Simulation summary

[DFT-LDA] Ti2RuB2 (space group No. 127), neutral V_{Ti} defect, 30-atom cell: DOS near E_F (about ±0.4 eV) = 0.351 states/eV per atom
[DFT-LDA] NiCl2 (space group No. 186), two-dimensional crystal, 2 layers: net spin moment = 0.67 μB per atom
[DFT (PBEsol)] Nb4AgAu3In4 (space group No. 44): DOS near E_F (about ±0.4 eV) = 0.905 states/eV per atom, mixing energy relative to NbAuIn and NbAgIn in the P63/mmc structure = -0.316 meV per atom
[DFT (r2SCAN)] PbZr3O7 (space group No. 11), P_{O} defect (site 6 of 7), 1 in 28: total magnetic moment per cell = 1 μB, largest on-site spin moment = 0.427 μB
[DFT (PBEsol)] Zr2Ti3Si4 (space group No. 14), Ge_{Si} defect (next to 1 Si, 5 Ti and 3 Zr), 1 in 16: substitution energy = 0.25 eV
[LDA (VWN)] AuCu4In (space group No. 216): DOS near E_F (about ±0.4 eV) = 0.335 states/eV per atom
[BEEF-vdW] Cs2SiF6 (space group No. 225), Al_{Si} defect, 1 in 4: total magnetic moment per cell = 0.997 μB, largest on-site spin moment = 0.138 μB
[r²SCAN+rVV10] Pb2GeBr6 (space group No. 162): a-axis lattice constant = 7.377 Å, c-axis length = 6.367 Å, ρ = 5.349 g cm⁻³, mean nearest-neighbour (NN) spacing = 2.879 Å, mean Pb–neighbor distance (6 nearest neighbors) = 3.035 Å
[hybrid DFT (HSE06)] Ti4Ta2C5(110) (space group No. 12), 13.3 Å film: DOS near E_F (about ±0.2 eV) = 0.268 states/eV per atom
[DFT (r2SCAN)] Mg3Ga (space group R-3m), Si substituting for Ga (site 1 of 2), 1 in 8: substitution energy = 0.47 eV
[MACE-MPA-0 (machine-learned potential)] VCuZn6 (space group P4/mmm), neutral V vacancy, 32-atom cell, from the pure elements (remark: doubtful: it relaxed to a cell whose proportions differ from the given one's by over 8%): E_form = 0.21 eV
[TM] Cu2ZnSnS4 (space group I-4), Ag substituting for Sn, 1 in 4: calculated largest eigenvalue gap in the neighborhood of the Fermi level = 0.233 eV, calculated energy gap between occupied and unoccupied states = 0.000 eV